[anisotropic Eliashberg theory in PBEsol] Tl₃Na in Pm3̄m, cubic: T_c (aniso. Eliashberg) = 4.7 K
[r2SCAN+rVV10] Tl2CdTe4 in I-42d: V/N = 35.3 A^3/atom
[r2SCAN+rVV10] MnBr₃ (manganese(III) bromide) in R3, rhombohedral: V/N = 27.1 A^3/atom
[PBEsol+DMFT at 600 K with a fixed double counting, paramagnetic] Be₃Fe in P3m1, trigonal, double counting: fixed, kelvin: 600: DMFT bandgap E_g in the PM phase = 0.0 eV, m*/m_band (DMFT) = 2.0, electronic specific heat coefficient γ per formula unit from dynamical mean-field theory = 14.9 mJ/(mol K²), maximum persistent local moment μ_loc (one Cartesian component, paramagnetic DMFT) = 0.9 μB, largest DMFT instantaneous local moment m_inst along the spin quantisation axis = 1.88 μB